First-principles data

We ran r2SCAN+rVV10 on trigonal Mg₂Ga₂Se₃S₂ in P3̄m1 (600 K) and found that its phonon frequency below which 50% of the heat is carried for a grain size of 100 nm is 73 1/cm and its phonon frequency below which 90% of the heat is carried for a grain size of 100 nm is 114 1/cm. We ran r2SCAN on cubic CuInCr₄S₈ in F4̄3m (600 K) and found that its phonon frequency below which 50% of the heat is carried for a grain size of 100 nm is 68 1/cm and its phonon frequency below which 90% of the heat is carried for a grain size of 100 nm is 168 1/cm. We ran r2SCAN on DyCuS2 in Pnma (at 300 K) and found that its phonon frequency below which 50% of the heat is carried for a grain size of 100 nm is 44 1/cm and its phonon frequency below which 90% of the heat is carried for a grain size of 100 nm is 123 1/cm. We ran r2SCAN on Na4Al3Ge3O12Cl in P-43n (at 600 K) and found that its phonon frequency below which 50% of the heat is carried for a grain size of 100 nm is 49 1/cm and its phonon frequency below which 90% of the heat is carried for a grain size of 100 nm is 128 1/cm. When rhombohedral NaBa₃NbO₆ in R3̄c (300 K) is calculated with r2SCAN, the phonon frequency below which 50% of the heat is carried for a grain size of 100 nm is 54 1/cm and the phonon frequency below which 90% of the heat is carried for a grain size of 100 nm is 187 1/cm. When tetragonal NaMnSb in P4/nmm (300 K) is calculated with r2SCAN, the phonon frequency below which 50% of the heat is carried for a grain size of 100 nm is 55 1/cm and the phonon frequency below which 90% of the heat is carried for a grain size of 100 nm is 120 1/cm. When tetragonal GdBi₂O₄Cl in P4/mmm (300 K) is calculated with r2SCAN, the phonon frequency below which 50% of the heat is carried for a grain size of 100 nm is 72 1/cm and the phonon frequency below which 90% of the heat is carried for a grain size of 100 nm is 324 1/cm. When orthorhombic YMnS₃ in Pnma (600 K) is calculated with r2SCAN, the phonon frequency below which 50% of the heat is carried for a grain size of 100 nm is 58 1/cm and the phonon frequency below which 90% of the heat is carried for a grain size of 100 nm is 227 1/cm.